Calculated properties

hexagonal LaSi₂Tc₃ (P6/mmm, hexagonal) | r²SCAN | theoretical density: 7.82 g/cm^3 | atomisation energy per atom: 5.74 eV atom⁻¹ | DOS at E_F: 1.03 per eV per atom
BaBeSiO4 (Cm) | PBE0 | calculated band gap: 7.08 eV
triclinic K₆Mn₆Ni₅O₂₃ (P1, triclinic) | r2SCAN+U | calculated band gap: 0.69 eV
orthorhombic MnMoN₂ (Pca2₁, orthorhombic) | r²SCAN | maximum local moment m_max: 3.44 μ_B | net magnetization: 0.00 T | energy by which FM order is favored over the best competing order: -393 meV per magnetic atom